Relaxed structures from a DFT study of these cases, among others:
- the reaction YI* + F* + HI(g) → YI2* + HF(g) at a top Y atom (originally bonded to 8 F) on YF3(010)
- the reaction YI2* + F* → Y vacancy + YFI2(g) at a top Y atom (originally bonded to 8 F) on YF3(010)
- the reaction Y* + 3 F* → Y vacancy + YF3(g) at a top Y atom (originally bonded to 8 F) on YF3(010)
- the reaction Y* + 3 F* + 2 HI(g) → Y vacancy + YFI2(g) + 2 HF(g) at a top Y atom (originally bonded to 8 F) on YF3(010)
- the etch reaction YF3(s) + 2 HI(g) → YFI2(g) + 2 HF(g) of bulk YF3 (Pnma)
- the reaction YI* + F* + SiI4(g) → YI2* + SiFI3(g) at a top Y atom (originally bonded to 8 F) on YF3(010)
- the reaction Y* + 3 F* + 2 SiI4(g) → Y vacancy + YFI2(g) + 2 SiFI3(g) at a top Y atom (originally bonded to 8 F) on YF3(010)
- a top Y atom (originally bonded to 8 F) carrying 1 I (the surface has 1 F fewer) on YF3(010)

They can include metastable forms and reference structures, such as a clean host or a free molecule. Learned potentials proposed many of the starting structures, and made any amorphous part.

A slab (F106I2Y36), relaxed in r2SCAN+rVV10 with the first 36 atoms held:
144
Lattice="13.0249 0 0 4.3416 12.7437 0 0 0 30" pbc="T T F"
F 1.567 1.014 6
F 5.909 1.014 6
F 10.25 1.014 6
F 4.946 4.2 6
F 9.287 4.2 6
F 13.629 4.2 6
F 5.909 7.386 6
F 10.25 7.386 6
F 14.592 7.386 6
F 4.946 10.572 6
F 9.287 10.572 6
F 13.629 10.572 6
F 3.89 0.137 7.216
F 8.231 0.137 7.216
F 12.573 0.137 7.216
F 2.623 3.323 7.216
F 6.965 3.323 7.216
F 11.306 3.323 7.216
F 3.889 6.509 7.216
F 8.231 6.509 7.216
F 12.573 6.509 7.216
F 6.965 9.695 7.216
F 11.306 9.695 7.216
F 15.648 9.695 7.216
Y 4.694 2.387 7.258
Y 9.035 2.386 7.258
Y 13.377 2.387 7.258
Y 6.161 5.572 7.258
Y 10.502 5.572 7.258
Y 14.844 5.572 7.258
Y 4.694 8.758 7.258
Y 9.035 8.758 7.258
Y 13.377 8.758 7.258
Y 6.161 11.944 7.258
Y 10.502 11.944 7.258
Y 14.844 11.944 7.258
F 1.624 1.064 8.571
F 5.96 1.062 8.568
F 10.3 1.056 8.568
F 4.897 4.247 8.572
F 9.24 4.245 8.576
F 13.58 4.243 8.578
F 5.958 7.424 8.574
F 10.301 7.423 8.582
F 14.638 7.427 8.574
F 4.9 10.61 8.571
F 9.234 10.613 8.568
F 13.569 10.612 8.571
F 8.162 2.15 9.389
F 12.498 2.143 9.383
F 3.823 2.153 9.398
F 2.696 5.334 9.393
F 7.042 5.33 9.401
F 11.386 5.327 9.401
F 3.821 8.512 9.385
F 8.158 8.508 9.381
F 12.497 8.502 9.4
F 7.036 11.703 9.377
F 11.362 11.696 9.388
F 15.72 11.691 9.377
Y 2.464 0.835 10.68
Y 6.8 0.843 10.676
Y 11.139 0.814 10.674
F 10.482 3.036 10.697
F 1.787 3.051 10.694
F 6.138 3.063 10.691
Y 4.057 4.031 10.688
Y 8.408 4.023 10.697
Y 12.742 4.005 10.698
F 4.718 6.235 10.7
F 9.073 6.236 10.705
F 13.401 6.218 10.718
Y 6.804 7.203 10.687
Y 11.141 7.192 10.714
Y 15.48 7.218 10.685
F 6.154 9.414 10.689
F 10.472 9.408 10.7
F 14.817 9.419 10.671
Y 4.057 10.388 10.683
Y 8.386 10.39 10.664
Y 12.723 10.384 10.688
F 4.721 12.597 10.669
F 9.046 12.622 10.681
F 13.394 12.595 10.665
F 12.525 2.095 11.948
F 7.018 11.688 11.948
F 8.168 2.142 11.968
F 3.792 2.181 11.998
F 2.657 5.322 11.973
F 7.057 5.344 11.998
F 11.367 5.285 11.972
F 3.844 8.511 11.964
F 8.214 8.486 11.96
F 12.49 8.501 11.979
F 11.359 11.725 11.963
F 15.713 11.675 11.96
F 1.632 1.024 12.793
F 10.283 1.005 12.775
F 5.954 1.112 12.782
F 4.889 4.281 12.81
F 9.218 4.256 12.825
F 5.995 7.433 12.812
F 14.681 7.493 12.795
F 4.895 10.607 12.796
F 13.562 10.589 12.794
F 9.184 10.651 12.762
F 13.548 4.184 12.915
F 10.357 7.374 12.948
F 11.258 3.195 13.999
F 12.67 6.464 13.967
F 11.242 9.792 14.029
F 8.204 0.136 14.149
F 12.569 0.086 14.126
F 3.894 0.179 14.103
Y 9.018 2.343 14.1
Y 13.336 2.251 14.096
Y 4.67 2.432 14.122
Y 6.222 5.587 14.135
Y 14.873 5.629 14.085
F 3.895 6.528 14.129
Y 13.29 8.742 14.149
Y 4.676 8.752 14.113
Y 9.026 8.806 14.082
F 6.966 9.666 14.105
Y 6.207 11.894 14.103
Y 14.827 11.904 14.104
Y 10.464 11.994 14.082
F 6.968 3.342 14.155
F 2.556 3.354 14.236
Y 10.629 5.425 14.153
F 15.659 9.724 14.176
F 8.323 6.549 14.28
F 10.255 0.977 15.347
F 14.599 7.423 15.343
F 9.202 10.652 15.309
F 1.579 0.935 15.351
F 5.888 1.062 15.358
F 9.339 4.117 15.376
F 4.956 4.244 15.367
F 5.902 7.389 15.373
F 4.992 10.547 15.372
F 13.582 10.563 15.36
I 13.21 4.266 16.432
I 10.735 7.604 16.418

A slab (F106I2Y36), relaxed in r2SCAN+rVV10 with the first 36 atoms held:
144
Lattice="13.0249 0 0 4.3416 12.7437 0 0 0 30" pbc="T T F"
F 1.567 1.014 6
F 5.909 1.014 6
F 10.25 1.014 6
F 4.946 4.2 6
F 9.287 4.2 6
F 13.629 4.2 6
F 5.909 7.386 6
F 10.25 7.386 6
F 14.592 7.386 6
F 4.946 10.572 6
F 9.287 10.572 6
F 13.629 10.572 6
F 3.89 0.137 7.216
F 8.231 0.137 7.216
F 12.573 0.137 7.216
F 2.623 3.323 7.216
F 6.965 3.323 7.216
F 11.306 3.323 7.216
F 3.889 6.509 7.216
F 8.231 6.509 7.216
F 12.573 6.509 7.216
F 6.965 9.695 7.216
F 11.306 9.695 7.216
F 15.648 9.695 7.216
Y 4.694 2.387 7.258
Y 9.035 2.386 7.258
Y 13.377 2.387 7.258
Y 6.161 5.572 7.258
Y 10.502 5.572 7.258
Y 14.844 5.572 7.258
Y 4.694 8.758 7.258
Y 9.035 8.758 7.258
Y 13.377 8.758 7.258
Y 6.161 11.944 7.258
Y 10.502 11.944 7.258
Y 14.844 11.944 7.258
F 1.618 1.064 8.574
F 5.957 1.062 8.569
F 10.304 1.061 8.57
F 4.899 4.242 8.575
F 9.243 4.242 8.581
F 13.581 4.239 8.581
F 5.96 7.422 8.576
F 10.304 7.423 8.572
F 14.643 7.424 8.572
F 4.895 10.615 8.569
F 9.23 10.616 8.566
F 13.575 10.616 8.566
F 3.813 2.154 9.404
F 8.157 2.154 9.391
F 12.497 2.152 9.403
F 2.696 5.324 9.391
F 7.042 5.32 9.4
F 11.388 5.319 9.396
F 3.824 8.513 9.379
F 8.164 8.505 9.383
F 12.508 8.508 9.379
F 7.027 11.703 9.387
F 11.369 11.7 9.38
F 15.722 11.698 9.381
Y 2.46 0.836 10.689
Y 6.797 0.831 10.676
Y 11.142 0.822 10.677
F 1.774 3.049 10.717
F 6.134 3.045 10.707
F 10.474 3.047 10.719
Y 4.063 4.028 10.698
Y 8.407 4.021 10.71
Y 12.742 4.016 10.71
F 4.71 6.234 10.689
F 9.07 6.223 10.697
F 13.399 6.222 10.712
Y 2.472 7.209 10.674
Y 6.809 7.195 10.695
Y 11.156 7.2 10.678
F 6.148 9.414 10.679
F 10.484 9.416 10.671
F 14.831 9.419 10.672
Y 4.063 10.387 10.682
Y 8.391 10.387 10.672
Y 12.734 10.392 10.672
F 4.718 12.612 10.681
F 9.048 12.613 10.67
F 13.404 12.599 10.662
F 12.527 8.521 11.95
F 8.188 2.118 11.955
F 12.491 2.134 11.995
F 3.794 2.168 12.002
F 2.644 5.31 11.969
F 7.038 5.308 11.98
F 11.349 5.293 11.979
F 3.855 8.504 11.959
F 8.184 8.512 11.958
F 7.033 11.701 11.967
F 11.376 11.701 11.961
F 15.731 11.685 11.962
F 1.613 1.049 12.809
F 5.931 1.044 12.772
F 10.3 1.008 12.787
F 4.854 4.293 12.825
F 5.985 7.393 12.807
F 10.357 7.433 12.78
F 14.694 7.463 12.778
F 4.908 10.604 12.792
F 9.226 10.627 12.776
F 13.585 10.621 12.777
F 9.179 4.255 12.943
F 13.507 4.226 12.956
F 6.892 3.225 14
F 12.625 6.573 14.023
F 3.887 0.138 14.147
F 8.215 0.11 14.134
F 12.578 0.1 14.133
Y 8.981 2.283 14.091
Y 13.302 2.288 14.129
Y 4.673 2.403 14.115
F 11.157 3.263 14.149
Y 10.598 5.602 14.132
Y 14.898 5.629 14.1
F 8.295 6.592 14.073
Y 4.724 8.732 14.106
Y 9.067 8.764 14.087
Y 13.377 8.775 14.087
F 6.981 9.678 14.13
F 11.31 9.731 14.115
F 15.673 9.699 14.13
Y 6.188 11.909 14.109
Y 14.867 11.899 14.105
Y 10.479 11.953 14.098
F 2.535 3.36 14.244
Y 6.265 5.532 14.165
F 3.899 6.528 14.165
F 5.904 1.026 15.349
F 10.258 0.951 15.345
F 10.351 7.437 15.327
F 14.613 7.442 15.336
F 1.555 0.966 15.361
F 4.975 4.19 15.372
F 5.947 7.366 15.365
F 4.969 10.548 15.364
F 9.277 10.579 15.354
F 13.638 10.561 15.362
I 8.772 4.344 16.418
I 13.211 4.364 16.45

A slab (F106I2Y36), relaxed in r2SCAN+rVV10 with the first 36 atoms held:
144
Lattice="13.0249 0 0 4.3416 12.7437 0 0 0 30" pbc="T T F"
F 1.567 1.014 6
F 5.909 1.014 6
F 10.25 1.014 6
F 4.946 4.2 6
F 9.287 4.2 6
F 13.629 4.2 6
F 5.909 7.386 6
F 10.25 7.386 6
F 14.592 7.386 6
F 4.946 10.572 6
F 9.287 10.572 6
F 13.629 10.572 6
F 3.89 0.137 7.216
F 8.231 0.137 7.216
F 12.573 0.137 7.216
F 2.623 3.323 7.216
F 6.965 3.323 7.216
F 11.306 3.323 7.216
F 3.889 6.509 7.216
F 8.231 6.509 7.216
F 12.573 6.509 7.216
F 6.965 9.695 7.216
F 11.306 9.695 7.216
F 15.648 9.695 7.216
Y 4.694 2.387 7.258
Y 9.035 2.386 7.258
Y 13.377 2.387 7.258
Y 6.161 5.572 7.258
Y 10.502 5.572 7.258
Y 14.844 5.572 7.258
Y 4.694 8.758 7.258
Y 9.035 8.758 7.258
Y 13.377 8.758 7.258
Y 6.161 11.944 7.258
Y 10.502 11.944 7.258
Y 14.844 11.944 7.258
F 1.621 1.065 8.57
F 5.962 1.06 8.563
F 10.301 1.057 8.573
F 4.901 4.249 8.574
F 9.239 4.245 8.581
F 13.577 4.242 8.57
F 5.962 7.422 8.575
F 10.3 7.426 8.578
F 14.636 7.426 8.577
F 4.898 10.609 8.573
F 9.228 10.615 8.567
F 13.577 10.611 8.573
F 12.497 2.139 9.395
F 3.829 2.155 9.394
F 8.156 2.151 9.383
F 2.693 5.337 9.396
F 7.049 5.325 9.412
F 11.382 5.33 9.39
F 3.823 8.509 9.39
F 8.158 8.505 9.385
F 12.497 8.509 9.392
F 7.021 11.705 9.381
F 11.371 11.691 9.378
F 15.725 11.695 9.383
Y 2.458 0.848 10.683
Y 6.798 0.828 10.66
Y 11.141 0.817 10.687
F 1.786 3.048 10.672
F 10.464 3.038 10.698
F 6.151 3.061 10.704
Y 4.064 4.04 10.693
Y 8.405 4.012 10.708
Y 12.736 4.006 10.68
F 4.731 6.237 10.689
F 9.081 6.228 10.72
F 13.383 6.225 10.713
Y 6.806 7.195 10.697
Y 11.149 7.204 10.693
Y 15.475 7.216 10.699
F 6.154 9.413 10.696
F 10.468 9.409 10.695
F 14.828 9.419 10.676
Y 4.059 10.385 10.684
Y 8.373 10.396 10.659
Y 12.736 10.383 10.694
F 4.711 12.613 10.684
F 9.041 12.613 10.661
F 13.406 12.589 10.668
F 8.193 2.099 11.944
F 11.367 11.708 11.947
F 12.464 2.14 11.999
F 3.811 2.18 11.976
F 2.679 5.338 11.974
F 7.091 5.333 12.017
F 11.312 5.272 11.957
F 3.852 8.501 11.972
F 8.21 8.498 11.96
F 12.51 8.496 11.967
F 7.002 11.715 11.957
F 15.716 11.671 11.965
F 5.939 1.06 12.749
F 10.303 1 12.806
F 1.61 1.083 12.795
F 13.575 4.201 12.788
F 4.889 4.317 12.812
F 6.005 7.399 12.824
F 14.668 7.47 12.817
F 4.883 10.609 12.801
F 13.587 10.57 12.802
F 9.17 10.672 12.752
F 10.395 7.434 12.91
F 9.196 4.194 12.951
F 6.905 3.234 13.979
F 12.639 6.395 13.961
F 11.245 9.809 13.99
F 8.205 0.082 14.117
F 12.583 0.114 14.14
F 3.871 0.185 14.129
Y 8.952 2.225 14.101
Y 4.698 2.422 14.09
Y 13.356 2.379 14.128
Y 10.594 5.518 14.096
Y 14.858 5.572 14.102
Y 4.709 8.731 14.118
Y 9.025 8.843 14.065
F 6.965 9.702 14.101
Y 14.878 11.858 14.112
Y 6.152 11.953 14.102
Y 10.458 11.981 14.073
F 2.626 3.341 14.178
F 11.221 3.309 14.244
Y 6.273 5.548 14.18
F 3.891 6.535 14.202
F 8.399 6.616 14.189
Y 13.289 8.716 14.159
F 15.677 9.672 14.197
F 5.93 1.048 15.332
F 13.588 4.203 15.346
F 9.221 10.646 15.322
F 10.233 0.912 15.354
F 1.548 1.018 15.369
F 5.006 4.203 15.374
F 14.523 7.343 15.377
F 5.978 7.383 15.367
F 13.606 10.537 15.362
F 4.98 10.56 15.367
I 8.774 4.244 16.428
I 10.894 7.669 16.372
